Calculated properties

According to DFT-r2SCAN, an O atom (bonded to 1 In, 1 Ga and 1 Zn; 3.34 Å from the defect) at interstitial H (charge +1; as a hydroxyl; nearest metals Zn at 2.6 Å, Zn at 2.6 Å and In at 3.1 Å) in low-density a-InGaZnO₄ (ρ = 4.75 g/cm³) (remark: such values missed their lab check; a learned potential made the glass) has a ¹⁷O NMR quadrupolar coupling parameter C_Q of 4.11 MHz and an EFG asymmetry parameter η of 0.26.